Computed values

AgHg<sub>2</sub>InSe<sub>2</sub>S<sub>2</sub> in Fmm2 by r²SCAN+SOC => energy of mixing from AgHg2InS4 and AgHg2InSe4 in the I-42m structure 4.003 meV/atom